DFT results

Crystal  Case  Functional  Remark  Minimum Ru–Ru bond length [Å]  Largest bonded Ru–Ru distance [Å]  d(Ru–C_ads) [Å]
bare Ru(0001) slab  surface Ru atom (bonded to 9 Ru, and to C of the adsorbate; level with the adsorbate-free surface's top heavy atom) beside intact adsorbed ZrCp(NMe2)3, adsorbed at an areal density of 0.99/nm²  r2SCAN+rVV10  partly dissociated, with a bond stretched by over 18%  2.57  2.74  2.52